{"formula": "monoclinic ZrO2", "sg": "P21/c, no. 14", "case": "oxygen-site carbon adjacent to oxygen-site carbon, charge +4, at a 3-fold site of O, C1 symmetry, local vibrational mode: the 2nd highest of 3", "xc": "HSE06 at r2SCAN's lattice", "remark": "its lab check passed, but had no case like this", "harmonic wavenumber [cm^-1]": 1123}
{"formula": "single Ga atom on freestanding 1H-MoS2 monolayer with an S divacancy formed by removing the top and bottom S atoms of one column", "xc": "r2SCAN+rVV10", "remark": "not checked against measurements", "out-of-plane migration barrier through the layer from the landing site [eV]": 2.93}
{"formula": "adsorbate-free Mo (110) facet", "case": "surface Mo atom (bonded to 10 Mo, and to N of the adsorbate; 0.1 Å above the adsorbate-free surface's top heavy atom) beside the adsorbed product of the step NMe2* → MeN=CH2* + H* (earlier: NMe2 is adsorbed alone), adsorbed at an areal density of 0.89/nm²", "xc": "RPBE ΔSCF on r2SCAN+rVV10 geometries", "remark": "its lab check passed, but had no case like this; the product may have lower forms", "BE(Mo 3d5/2) relative to the Fermi edge with single-line experimental calibration [eV]": 227.80, "Mo 3d5/2 core-level shift with respect to the substrate line [eV]": -0.10}
{"formula": "aqueous [Ce(H2O)8]³⁺", "case": "square antiprismatic, doublet", "xc": "ωB97M-V/SMD//B3LYP-D4 with no outer waters", "energy of the highest occupied molecular orbital [eV]": -9.406, "orbital energy of the possibly diffuse LUMO [eV]": 0.148, "ΔG_solv (implicit solvent) [kJ mol⁻¹]": -1853.2, "electric dipole moment μ (centre-of-mass origin) [D]": 0.64}
{"formula": "a single Ir adatom at an A step (with a square microfacet) of Ir(111)", "xc": "PBEsol", "remark": "the same calculation in r2SCAN+rVV10 missed its lab check on barriers", "activation energy for adatom hopping on the upper terrace [eV]": 0.412, "migration barrier along the step bottom, by hopping [eV]": 1.255, "energy barrier for an adatom at the upper step edge to hop down to the lower terrace [eV]": 0.526, "saddle-point energy for hopping down the step relative to the terrace-diffusion saddle point [eV]": -0.272, "descent saddle-point energy for the exchange mechanism, relative to the upper-edge adsorption site [eV]": 0.459, "Ehrlich–Schwoebel barrier for exchange (step-descent saddle energy minus terrace saddle energy) [eV]": -0.338}
{"formula": "chlorinated monoclinic HfO2(-111), with 2.3 terminal Cl and 6.9 bridging Cl per nm²", "case": "etch step *HfCl3 + HF(g) → *HfCl3-F + H (on 1 O) (HF splitting its H-F bond), 1.31 nm² cell", "xc": "HSE06-D3(BJ)//r2SCAN+rVV10", "remark": "not checked against measurements; includes the strain of a crowded layer", "pre-reaction adsorption energy, negative for a bound state [eV]": -0.33, "reaction energy relative to the separated reactants [eV]": 0.44, "overall reaction energy of the same dissociative step from non-interacting reactants to the most stable final state found (which may not be bonded as written) [eV]": -0.28}
{"formula": "wurtzite GaN", "sg": "P63mc, no. 186", "case": "titanium in an interstitial position, charge +1, spin 3/2, about C3v symmetry, nucleus: N with 4 Ga at 1.96 to 2.03 Å and 1 Ti at 2.38 Å, 2.38 Å from the atom with the most spin, mean of 3 alike", "xc": "r2SCAN on HSE06 geometries", "remark": "the ground state is unsure", "¹⁴N NQCC [MHz]": 0.57, "spin density integrated over the atom's Voronoi cell [electrons]": 0.050}
{"formula": "gaseous ZrCl2(OMe)", "case": "name: dichloro(methoxo)zirconium", "xc": "binary-encounter-Bethe (BEB) theory on Hartree-Fock orbitals with an ωB97M-V threshold", "remark": "not checked against measurements; Hartree-Fock's electronic state may differ from DFT's", "total electron-impact ionization cross section at 50 eV [Å²]": 13.6, "total electron-impact ionization cross section at 70 eV [Å²]": 14.4, "total electron-impact ionization cross section at 100 eV [Å²]": 14.1, "total electron-impact ionization cross section at 200 eV [Å²]": 11.2, "total electron-impact ionization cross section at 500 eV [Å²]": 6.59, "total electron-impact ionization cross section at 1000 eV [Å²]": 4.00}
{"formula": "isolated system of one neutral helium atom and one neutral lutetium atom", "case": "head-on approach along the lowest potential curve found, at the stated c.m. energy", "xc": "scalar-relativistic LDA", "remark": "not checked against measurements", "classical turning point at 1000 eV [Å]": 0.2939, "classical turning point at 3000 eV [Å]": 0.1811}
{"formula": "Si(100)-(2×1), with one H on each dimer atom", "case": "reaction butanal → C4H8O(H)* (in which the surface's Si-H bond parts, with what it took from the surface in brackets), 1.18 nm² cell", "xc": "r2SCAN+rVV10", "remark": "not checked against measurements", "reaction energy from the separated reactants to the adsorbed products, with the surface annealed [eV]": -1.91}
{"formula": "amorphous InGaZnO4 with a low mass density of 5.53 g cm⁻³", "case": "Ga atom (neighbours O at 1.84, 1.85 and 1.86 Å; H at 1.62 Å; nearest metal Zn at 2.97 Å; 1.62 Å from the defect) at an O vacancy holding one H (charge 0; as H on metal; the missing O was bonded to 2 In and 1 Ga; nearest metals In at 1.9 Å, Ga at 2.0 Å, In at 2.2 Å, Zn at 3.9 Å and Zn at 3.9 Å)", "xc": "HSE06 on r2SCAN geometries", "remark": "a learned potential made the glass; this form is never the stable one in HSE06", "s-channel spin population in the atom's projector augmented-wave sphere [electrons]": 0.009, "spin-up minus spin-down p occupancy of the atom's PAW sphere [electrons]": 0.023, "d-projected spin population within the atomic PAW sphere [electrons]": 0.003}
{"formula": "wurtzite AlN", "sg": "P63mc", "case": "Cl on N's site, charge +2, atom: Al with 3 N at 1.82 to 1.83 Å and 1 Cl at 2.29 Å, 2.3 Å from the defect", "xc": "HSE06 ΔSCF on r2SCAN geometries", "remark": "such values missed their lab check, which had only other elements", "change in aluminum 2p binding energy from its perfect-crystal value [eV]": 1.58}
{"formula": "CuCl2(001) slab", "case": "reaction Cu* + Cl* + CH4(g) → Cu(CH3)* + HCl(g) at a top Cu atom (originally bonded to 4 Cl), lateral cell area of 1.67 nm²", "xc": "HSE06-D3(BJ)//r2SCAN+rVV10", "remark": "not checked against measurements; a lower magnetic state may exist; a state may be metastable; an electron also moves, which the equation doesn't show; its electronic state is in doubt", "ligand uptake energy (negative = exothermic) [eV]": 2.26}
{"formula": "GaN (P63mc) with Mg on 2.08% of the Ga sites (9.2×10²⁰ cm⁻³)", "case": "periodic array of neutral dopants, at the undoped r2SCAN lattice, no spin-orbit coupling", "xc": "LAK on r2SCAN geometries", "remark": "not checked against measurements", "free-hole-to-acceptor ratio p/NA": 1}
{"formula": "wurtzite AlN alloyed with In at 33.3% of the cation sites", "case": "(0001) film, +2% biaxial strain, Al32In16N48 SQS cell, homogeneous polarization switching via the h-BN-like structure", "xc": "HSE06 on r2SCAN+rVV10 geometries", "calculated band gap (at the transition state) [eV]": 2.82}
{"formula": "amorphous Ga-Zn oxide (Ga:Zn = 1:2)", "case": "O atom (bonded to 1 Ga and 2 Zn; to 1 Ga and 3 Zn without the defect; 2.98 Å from the defect) at interstitial H (charge -1; as a hydroxyl; nearest metals Ga at 2.3 Å, Zn at 2.4 Å, Ga at 2.7 Å, Ga at 2.8 Å and Zn at 2.9 Å)", "xc": "r2SCAN", "remark": "not checked against measurements; a learned potential made the glass; metals trap two of the electrons, and in HSE06 such forms are almost never as stable as charge +1; without the cell's charged background, about 0.2 eV higher per unit of positive charge; with the core hole its sign may differ", "O 1s BE shift (initial state only) vs. mean O BE of the defect-free film [eV]": -0.62, "ΔEB(O 1s, initial state) with respect to the same site in the defect-free cell [eV]": -1.66}